Simulation summary

surface reaction N$_2$H$_4$(ads) → 2 NH$_2$(ads) on Rh(111) with PF$_3$ preadsorbed at a coverage of 3.0 nm⁻², 1.01 nm² cell / optB88-vdW//rev-vdW-DF2 (remark: not checked against measurements) / surface reaction energy ΔE, each adsorbate in its own cell -1.18 eV
amorphous Ga-Zn-O with Ga:Zn = 1:2, Zn atom (bonded to 3 O; to 4 O without the defect; 1.85 Å from the defect) at an O vacancy with one H 3.9 Å away (charge -1; as H on metal; the missing O was bonded to 1 Ga and 3 Zn; the metals nearest to the vacant site are Zn at 1.5 Å, Zn at 1.6 Å, Zn at 1.8 Å, Zn at 2.0 Å and Zn at 3.3 Å) / r2SCAN (remark: such values missed their lab check; a learned potential made the glass; metals trap two of the electrons, and in HSE06 such forms are almost never as stable as charge +1; the sign means little, as η is near 1) / ⁶⁷Zn quadrupolar coupling constant C_Q -19.9 MHz / electric field gradient asymmetry parameter 0.90